Calculated properties

When Sn on Ga's site with added H near the interface of amorphous Al2O3 on β-Ga2O3(-201) (0.5 Å from interface 1 on the β-Ga2O3 side) is calculated with DFT-r2SCAN (remark: one site in one model; not checked against measurements), the binding energy (positive if bound) relative to interstitial H 4.3 Å into the β-Ga2O3 (Fermi level at the VBM of β-Ga2O3) is -0.05 eV and the binding energy (positive if bound) relative to interstitial H 4.3 Å into the β-Ga2O3 (Fermi level at mid-gap of β-Ga2O3) is -0.05 eV.